{"formula": "Pb₄AsP₃", "sg": "P1̄, No. 2", "xc": "DFT-HSE06", "theoretical smallest direct band-gap energy Eg,dir [eV]": 1.01}
{"formula": "Bi2RuTe4", "sg": "R-3m", "xc": "DFT-HSE06", "theoretical smallest direct band-gap energy Eg,dir [eV]": 0.74}
{"formula": "SbAsSe₂S", "sg": "P2₁/c, No. 14", "xc": "DFT-HSE06", "theoretical smallest direct band-gap energy Eg,dir [eV]": 2.07}
{"formula": "Cu₂TiSe₃", "sg": "Pmmn, No. 59", "xc": "DFT-HSE06", "theoretical smallest direct band-gap energy Eg,dir [eV]": 1.75}
{"formula": "Li₃ScTiV₃Co₅Ge₅", "sg": "Cm, No. 8", "xc": "DFT-HSE06", "theoretical smallest direct band-gap energy Eg,dir [eV]": 1.61}
{"formula": "Cd₄Se₃S", "sg": "I4̄2m, No. 121", "xc": "DFT-HSE06", "theoretical smallest direct band-gap energy Eg,dir [eV]": 1.61}
{"formula": "Ba3Si4H2", "sg": "C2/c", "xc": "DFT-HSE06", "theoretical smallest direct band-gap energy Eg,dir [eV]": 1.32}
{"formula": "Bi₆SeO₁₂", "sg": "R3̄, No. 148", "xc": "DFT-HSE06", "theoretical smallest direct band-gap energy Eg,dir [eV]": 3.25, "theoretical energy gap including spin-orbit interaction [eV]": 2.87}